Computed values

the TiN(110)/monolayer WS2 contact was studied in r2SCAN+rVV10 with HSE06 band edges (remark: this method failed a lab check: a barrier's change between two contacts, against spectra), where its Schottky barrier height for electrons equals 0.318 eV and its Schottky barrier height for holes equals 1.75 eV.
Within r2SCAN+rVV10 with HSE06 band edges, monoclinic Pt6Si5(001) on tetragonal AgYTe2(100) (remark: this method failed a lab check: a barrier's change between two metals on one substrate) is found to have a Schottky barrier height for electrons of 1.12 eV and a Schottky barrier height for holes of 0.317 eV.
AlB2-type YbSi2(11-20) on hexagonal CdSe(10-10) was studied in r2SCAN+rVV10 with HSE06 band edges (remark: this method failed a lab check: a barrier's change between two metals on one substrate), where its Schottky barrier height for electrons equals 0.402 eV and its Schottky barrier height for holes equals 1.06 eV.
Within r2SCAN+rVV10 with HSE06 band edges, orthorhombic MoP2(010) on cubic MgSe2(100) (remark: this method failed a lab check: a barrier's change between two metals on one substrate) is found to have a Schottky barrier height for electrons of 1.56 eV and a Schottky barrier height for holes of 1.10 eV.